{"formula": "Si0.5Ge0.5(100)-(2×1), with one Cl on each dimer atom", "case": "F atom (bonded to Si of the surface; one of 3 alike) of reacted ClF3 (split into Cl (on Si) and 3 × F (on Si)), coverage 0.82 per nm²", "xc": "HSE06 ΔSCF on r²SCAN+rVV10 geometries", "remark": "one random arrangement of the alloy; other products may be lower", "F 1s binding energy (referenced to the vacuum level of the adsorbate-free surface, calibrated to one measured line) [eV]": 691.81}
{"formula": "the gas-phase ligand exchange NiHCl + BH3 → NiH2 + BH2Cl", "xc": "ωB97X-D3(BJ)", "bond length r(Ni–Cl) (reactant 1, reacting bond) [Å]": 2.12, "MBO of the reacting Ni–Cl bond in reactant 1": 0.98, "net charge on the Ni atom in reactant 1 by Hirshfeld partitioning [e]": 0.42, "length of the reacting B–H bond in the second reactant [Å]": 1.20, "Mayer bond order in reactant 2 of the B–H bond involved in the reaction": 0.98, "Hirshfeld atomic charge q(B) in the second reactant [e]": 0.18}
{"formula": "non-crystalline In–Ga–Zn oxide with [In]:[Ga]:[Zn] = 3:2:1", "case": "O atom (bonded to 1 Ga and 2 Zn; 2.79 Å from the defect) at an O vacancy (charge 0; the missing O was bonded to 2 In, 1 Ga and 1 Zn; nearest metals Ga at 1.5 Å, In at 2.1 Å, In at 2.6 Å, Zn at 2.9 Å and Zn at 3.0 Å)", "xc": "r2SCAN", "remark": "not checked against measurements; a learned potential made the glass; with the core hole its sign may differ", "initial-state O 1s binding energy relative to the average for oxygen in the defect-free film [eV]": -0.12, "initial-state oxygen 1s core-electron binding energy minus that of the same atom without the defect [eV]": 0.11}
{"formula": "OH-bearing amorphous SiO₂ in reconstructed form, with OH exchanged for Cl at 0.7 per nm²", "case": "recoil ejection of Cl from the surface, outward normal impulse on the chlorine atom, bound to 1 surface silicon atom and recessed 0.81 Å from the highest atom, 1.45 nm² simulation cell at 0 K", "xc": "r²SCAN molecular dynamics", "remark": "not checked against measurements; a learned potential made the glass", "threshold recoil energy [eV]": 6.20, "threshold recoil energy / frozen-atom removal energy": 1.23}
{"formula": "zincblende gallium arsenide", "sg": "F-43m, no. 216", "case": "silver atom occupying a gallium lattice site, charge -1, spin 1/2, about C1 symmetry, nucleus: As with 4 Ga at 2.46 to 2.47 Å, 3.96 Å from the atom with the most spin", "xc": "PBEsol on HSE06 geometries", "remark": "sensitive to the k-mesh", "site spin magnetisation (Voronoi-cell integration) [electrons]": 0.039}
{"formula": "[Ta(C₆H₅O₃)(OH)₄] (solvent: water)", "case": "octahedral, singlet, ligand bound by 1 carbonyl O and 1 phenolic O; ligand, in any protonation state: maltolate", "xc": "B3LYP-D4/C-PCM with 12 explicit outer waters", "mean bond length from Ta to the ligand's phenolic O [Å]": 2.111, "mean Ta–O bond length to the ligand's carbonyl group [Å]": 2.211, "average Ta–O distance to the hydroxo ligands [Å]": 1.946, "number of solute–H···OH₂ hydrogen bonds to the outer waters": 3, "number of H-bonds accepted by the solute from the outer waters": 5}
{"formula": "W substituting for Ga near the a-SiO₂/a-InGaZnO₄ interface", "case": "a-InGaZnO₄ side of interface 1, d = 0.3 Å", "xc": "r2SCAN", "remark": "one site in one model; shallow levels aren't counted", "q(EF = E_VBM), a-InGaZnO₄ [e]": 3, "stable charge state at the CBM of amorphous InGaZnO₄ [e]": 2}
{"formula": "amorphous In-Ga-Zn oxide (In:Ga:Zn = 1:1:2)", "case": "O atom (bonded to 2 In and 2 Zn; 3.00 Å from the defect) at interstitial H (charge -1; as a hydroxyl; nearest metals Zn at 2.2 Å, In at 2.4 Å, Zn at 2.4 Å, Zn at 2.7 Å and Zn at 3.0 Å)", "xc": "r2SCAN", "remark": "not checked against measurements; a learned potential made the glass; it may ionize in a larger cell; metals trap two of the electrons, and in HSE06 such forms are almost never as stable as charge +1; without the cell's charged background, about 0.2 eV higher per unit of positive charge; with the core hole its sign may differ", "initial-state O 1s binding energy relative to the average for oxygen in the defect-free film [eV]": -0.08, "initial-state oxygen 1s core-electron binding energy minus that of the same atom without the defect [eV]": -0.04}
{"formula": "α-Al2O3", "sg": "R-3c", "case": "Pd migration by the interstitial mechanism, path: the lowest for long-range travel, charge +2", "xc": "r2SCAN", "remark": "a change of spin could lower the barrier; the supercell may bias an open shell's anisotropy; not checked against measurements", "migration barrier at a hydrostatic volumetric strain of -1.5% [eV]": 3.104, "migration barrier at a hydrostatic volumetric strain of +1.5% [eV]": 2.897, "diffusion barrier at -2% equibiaxial strain in the (001) plane [eV]": 3.038, "diffusion barrier at +2% equibiaxial strain in the (001) plane [eV]": 2.905, "Em under [100] uniaxial stress at -1% strain (most favourable orientation) [eV]": 2.933, "Em under [100] uniaxial stress at +1% strain (most favourable orientation) [eV]": 2.894}
{"formula": "bare (100) face of W", "case": "one impact of a neutral 25 eV He atom, impacting along the normal, in-plane distances 0.93 Å from the uppermost W and 1.44 Å from an W 1.5 Å below the top, at 0 K", "xc": "RPBE on r²SCAN geometries", "remark": "not checked against measurements; one trajectory, not a mean", "lasting energy change of the relaxed slab holding the He and whatever left it, at rest, relative to the untouched slab and the free projectile [eV]": 6.53}
{"formula": "α-bismuth selenide", "case": "nitrogen interstitial defect", "xc": "r²SCAN+rVV10 with HSE06 band edges", "remark": "a lower state may be missing; spin-orbit coupling matters here, and is left out; a charge may not be stable; this method missed its lab check", "transition level ε(+/2+) measured from the VBM [eV]": 0.24, "transition level ε(+/2+) measured down from the CBM [eV]": 0.56}
{"formula": "dissociation of adsorbed AlHI₂ into AlHI* and I* on Al-terminated NiAl(100)", "xc": "RPBE//rev-vdW-DF2", "remark": "the saddle has no imaginary mode on a rigid slab; an earlier saddle may be higher", "forward activation barrier from the adsorbed reactant [eV]": 0.00, "transition-state energy relative to the gas-phase reactant [eV]": -1.97}
{"formula": "ruthenium", "sg": "P6₃/mmc, no. 194", "case": "cleavage through a sheet of W on Ru sites in the (0001) plane, 1 W per 4 primitive in-plane unit cells (planar density 3.95 × 10¹⁴ cm⁻²), electrically neutral cell, fracture plane between layers initially 2.13 Å apart", "xc": "PBEsol on rescaled r²SCAN geometries", "remark": "not checked against measurements", "relaxed cleavage energy (sum over both faces) [J m⁻²]": 6.21}
{"formula": "monoclinic hafnium oxide", "sg": "P2₁/c, no. 14", "case": "defect pair of a sulfur atom occupying an oxygen lattice site and an yttrium atom occupying a hafnium lattice site, charge 0, spin 1/2, on the O site with 3 Hf at a mean 2.08 Å, about C1 symmetry, nucleus: O with 3 Hf at 2.08 to 2.15 Å, 2.56 Å from the atom with the most spin", "xc": "DD-PBE0 on HSE06 geometries", "remark": "this charge is never the stable one", "Fermi contact hyperfine coupling a_iso of ¹⁷O [MHz]": -7.78, "¹⁷O dipolar hyperfine coupling T (A∥ = a_iso + 2T) [MHz]": -5.58, "CQ(¹⁷O) [MHz]": -1.36, "site spin magnetisation (Voronoi-cell integration) [electrons]": 0.033}
{"formula": "non-crystalline In–Ga–Zn oxide with [In]:[Ga]:[Zn] = 4:1:1", "case": "12 O atoms (those within 4 Å of the defect) at an O vacancy (charge +2; the missing O was bonded to 2 In and 1 Ga; nearest metals In at 2.0 Å, Ga at 2.1 Å, In at 2.7 Å, Zn at 3.1 Å and Ga at 3.1 Å)", "xc": "r2SCAN", "remark": "not checked against measurements; a learned potential made the glass; without the cell's charged background, about 0.2 eV higher per unit of positive charge", "site-averaged initial-state O 1s CLBE shift relative to the same sites without the defect [eV]": 0.17}
{"formula": "CoCp2 adsorbed on chlorinated rutile TiO2(110), with 2.6 terminal Cl and 2.6 bridging Cl per nm²", "case": "coverage 0.87 per nm², intact", "xc": "r²SCAN+rVV10", "remark": "a self-trapped state could be lower; the gap nearly closes, so it's sensitive to the cell and method", "d_min(H_ads···Ti_surf), nonbonded [Å]": 2.65, "largest adsorption-induced change in Co-C bond length [Å]": -0.098, "largest change in C-C bond length on adsorption [Å]": 0.023}
{"formula": "amorphous Al₂O₃ on an amorphous InGaZn₄O₇ substrate", "case": "O atom (bonded to 3 Al at 1.88 to 1.95 Å and 1 Zn at 2.22 Å; 5.1 Å from the defect's centre; 0.6 Å into the amorphous Al2O3 from the interface) at an O vacancy (charge 0; 1.0 Å into the amorphous InGaZn4O7 from the interface) in a stack", "xc": "HSE06 ΔSCF", "remark": "atoms' shifts narrowly missed their lab check; one small model of the interface; includes a wider rearrangement of the stack; atoms move off their sites", "O 1s core-level shift relative to the same atom in the defect-free structure [eV]": 1.36}
{"formula": "beta-Ga2O3", "sg": "C2/m", "case": "As on Ga's site, charge +1, spin 1/2, on the Ga site with 4 O at a mean 1.84 Å, about Cs symmetry, nucleus: Ga with 6 O at 1.93 to 2.07 Å, 3.35 Å from the atom with the most spin, mean of 2 alike", "xc": "DD-PBE0 on HSE06 geometries", "remark": "this charge is never the stable one; the isotropic part lacks core polarization", "⁶⁹Ga isotropic hyperfine coupling [MHz]": 35.4, "dipolar hyperfine coupling T(⁶⁹Ga) (A∥ = A_iso + 2T) [MHz]": 2.76}
{"formula": "graphite(0001) with adsorbed BCl₃", "case": "molecular adsorbate, areal density 0.77 nm⁻²", "xc": "RPBE-D3//r²SCAN+rVV10", "remark": "not checked against measurements", "adsorption energy (negative if bound) [eV]": -0.37}
{"formula": "Si(100)-(2×1), with one H on each dimer atom", "case": "band of the skeletal bend at CH bonded to two C and Ru (mixed with the skeletal bend at Ru bonded to five C and two Si; bend of CH bonded to two C and Ru; the higher in wavenumber of 2 such; one mode per cell) at the reacting site after the step Si-H* + Ru(EtCp)(dmpd) → Si-Ru(EtCp)* + Hdmpd (dmpd = 2,4-dimethylpentadienyl), 1.2 nm² cell", "xc": "PBEsol", "remark": "not checked against measurements; the product may have lower forms; rough, from few k-points", "per-cell infrared absorption intensity summed over x and y in the surface plane [km/mol]": 5.3}
{"formula": "non-crystalline In–Ga–Zn oxide with [In]:[Ga]:[Zn] = 2:1:3", "case": "O atom (bonded to 1 In, 1 Ga and 2 Zn; 3.62 Å from the defect) at an O vacancy holding one H (charge -1; as H on metal; the missing O was bonded to 1 In and 3 Zn; nearest metals In at 1.6 Å, Zn at 2.0 Å, Zn at 2.0 Å, Zn at 2.2 Å and Zn at 3.1 Å)", "xc": "r2SCAN", "remark": "such values missed their lab check; a learned potential made the glass; it may ionize in a larger cell; metals trap two of the electrons, and in HSE06 such forms are almost never as stable as charge +1", "¹⁷O C_Q [MHz]": 4.25, "η (EFG)": 0.44}
{"formula": "amorphous Ga-Zn mixed oxide with a molar Ga-to-Zn ratio of 5:1", "case": "O atom (bonded to 3 Ga; 2.62 Å from the defect) (the lower in coupling of 2 such) at interstitial H (charge -1; as H on metal; nearest metals Ga at 1.6 Å, Ga at 2.6 Å, Ga at 2.7 Å, Ga at 2.8 Å and Zn at 2.9 Å)", "xc": "LAK on r²SCAN geometries", "remark": "such values missed their lab check; a learned potential made the glass; usually not the lowest form at this charge; the sign means little, as η is near 1", "¹⁷O C_Q [MHz]": 3.64}
{"formula": "free-standing Hf₀.₅Zr₀.₅O₂ slab (parent phase: monoclinic P21/c, orientation: (001), cation layers: 6)", "case": "Hf and Zr in alternate planes, 2×1 cell, bare, doped with 1 N for O and 1 F for O per 53 Å² cell, dopants in the second cation layer at the face with the lower vacuum level before doping", "xc": "LDA on r²SCAN+rVV10 geometries", "remark": "not checked against measurements", "E_sol(N), HF and NH₃ consumed, H₂O released [eV per N]": 1.748, "Δ(ΔE_vac) on doping (higher minus lower vacuum-level face of the undoped film) [eV]": 0.36}
{"formula": "amorphous In-Zn mixed oxide with a molar In-to-Zn ratio of 2:1", "case": "In atom (bonded to 5 O; 3.27 Å from the defect) at two interstitial H from a split H2 (charge 0; as one H on metal and a hydroxyl; the metals nearest to either H are Zn at 1.6 Å, Zn at 1.7 Å, In at 2.6 Å, Zn at 2.6 Å and In at 2.6 Å)", "xc": "r2SCAN", "remark": "not checked against measurements; a learned potential made the glass; with the core hole its sign may differ", "initial-state In 1s binding energy relative to the average for indium in the defect-free film [eV]": 0.20, "initial-state indium 1s core-electron binding energy minus that of the same atom without the defect [eV]": -0.16}